Formula  Space group  Functional  Isotropic shear modulus μ (Hill approximation) [GPa]  Polycrystalline Young's modulus (Hill) [GPa]  Voigt-Reuss-Hill Poisson ratio ν_VRH  Vickers hardness (empirical model) [GPa]  Longitudinal sound speed in the polycrystalline material [km s⁻¹]  v_t (polycrystal) [km s⁻¹]
monoclinic InAl₂P₂As  Cm  PET-OMAD-S (machine-learned potential)  34.79  89.83  0.291  5.253  5.634  3.059